Computed values

Compound  Space group  System  Theory  Remark  Result
Ga4P3As  P3m1  +1% biaxial strain in the (11-20) plane  SCAN+rVV10  -  energy relative to the unstrained cell 2.826 meV/atom; mean in-plane stress, positive in tension 1.904 GPa
Ag1 Cu1 Zr4  P4/mmm, tetragonal  -  r2SCAN  -  formation energy -0.12 eV/atom
Cs5AuBr4  I4/mmm  -  r2SCAN+D3(BJ)-ATM  -  formation energy -1.79 eV/atom
Mn4 Ru1 Ta1  F-43m, cubic  -  rVV10  -  density of states within about 0.2 eV of the Fermi level 1.053 states/eV per atom
Ag1 Rh3  Cmmm, orthorhombic  cell parameters taken from Pd$_{3}$Ag  HISS  -  density of states within about 0.2 eV of the Fermi level 0.837 states/eV per atom; mean Fermi velocity 5.247 10⁵ m/s
Cu1 Pt1 Sr1  P-6m2, hexagonal  -  vdW-DF-C09  without LO-TO splitting  highest zone-center phonon 224 cm-1
Cu1 F2 Na1  R-3m, rhombohedral  -  LDA  doubtful: it includes the strain energy of another functional's geometry  formation energy -1.96 eV/atom
Rh2 Sc1 Zr1  Fm-3m, cubic  -  HSE06  -  lowest optical phonon at the zone centre (negative if imaginary) 113.9 cm⁻¹
Cr3Si-type Nb$_{3}$Rh  -  -  r2SCAN  -  resistivity at 300 K 31.9 μΩ cm
Hg1 Mg2 Se4 Zn1  I-42m, tetragonal  -  PET-MAD-S 1.6+D3(BJ) (machine-learned potential)  -  elastic constant C44 26.69 GPa; Poisson's ratio (Hill average) 0.337; longitudinal speed of sound in a polycrystal 3.893 km/s; transverse speed of sound in a polycrystal 1.930 km/s; elastic Debye temperature 218.6 K
Ga1 Li1 Mg2 S4  I-42m, tetragonal  -  PBEsol  -  bulk modulus 51 GPa
TaNbMo8  Cmmm  -  r2SCAN  -  formation energy -0.09 eV/atom
K2HfH6  P-62m  -  PBEsol  -  electron effective mass 1.28 m_e
Cd2 Cs1 Cu2 K1 S4  Cmm2, orthorhombic  -  LDA+U  -  mean electronic relative permittivity 5.228; long-wavelength refractive index (mean over directions) 2.287
B2 FeSi  -  -  SOGGA11  doubtful: the average over energy may be far from the value at the Fermi level itself, and can even change the other way  density of states within about 0.4 eV of the Fermi level 0.486 states/eV per atom
Ga1 Ir2 Zr1  I4/mmm, tetragonal  -  WC  doubtful: it includes the strain energy of another functional's geometry  formation energy -0.77 eV/atom